First-principles data

| compound | symmetry | theory | result |
|---|---|---|---|
| BaSrAuGe2Si | Fmmm | DFT-r2SCAN | real part of the relative permittivity at 633 nm 7.5; absorptive part ε2 of the complex permittivity for 633 nm light 17 |
| CsCuF3 | I4/mcm | DFT-HSE06 | computed Eg 4.91 eV |